With DFT-PBEsol, we obtain for pyrite-type PbO2 (110) (7.6 Å slab) an E_vac − E_CBM of 6.80 eV. With vdW-DF2, we obtain for Rb2NiCl5 (100) (I4mm) (10.5 Å slab) an E_vac − E_CBM of 6.09 eV. With HSEsol, we obtain for the (100) surface of CsAuClF2 (C2/m) (9.4 Å film) an E_vac − E_CBM of 4.44 eV. Calculations on the (11-20) surface of BeZn4S5 (R3m) (5.6 Å film) with HISS yield an E_vac − E_CBM of 3.20 eV. With rev-vdW-DF2, we obtain for Cd2HgS2Se (010) (Imm2) (6.3 Å slab) an E_vac − E_CBM of 4.51 eV. With r2SCAN+D3(BJ), we obtain for an isolated sheet of HfSn2S6 (P-31m) (3L) an E_vac − E_CBM of 5.81 eV. Calculations on a sheet of AcFBrI (R3m) (3 layers) with r2SCAN+D3(BJ)+SOC (remark: doubtful) yield an E_vac − E_CBM of 2.84 eV. Calculations on the (110) surface of Cu2CdGeSe4 (Pmn21) (10.4 Å film) with r2SCAN+rVV10 yield an E_vac − E_CBM of 3.96 eV. With TASK, we obtain for the (100) surface of Pb2SeTe (Pmmn) (17.7 Å film) an E_vac − E_CBM of 3.15 eV. Calculations on Hf2CSe (11-20) (R3m) (5.1 Å slab) with DFT-PBEsol yield an E_vac − E_CBM of 3.52 eV. With HSE12, we obtain for the (001) surface of YAlO3 (Pnma) (7.7 Å film) an E_vac − E_CBM of 2.16 eV. Calculations on the (100) surface of K2MgSnTe4 (I-42m) (17.1 Å film) with DFT-PBEsol yield an E_vac − E_CBM of 4.35 eV. With DFT-r2SCAN, we obtain for PbSn4Se5 (100) (C2/m) (6.1 Å slab) (remark: doubtful: the cells may differ in a second way, such as a distortion that only some of them made, so their differences needn't come from the stated change) an E_vac − E_CBM of 4.09 eV. With TM, we obtain for BeZnTe2 (110) (I-42d) (8.3 Å slab) an E_vac − E_CBM of 3.29 eV. Calculations on the (10-11) surface of GeSi5 (R32) (11.1 Å film, hydrogen-capped) with DFT-PBEsol yield an E_vac − E_CBM of 3.53 eV. Calculations on CsPbTlCl6 (11-20) (P312) (14.4 Å slab) with TM yield an E_vac − E_CBM of 4.74 eV.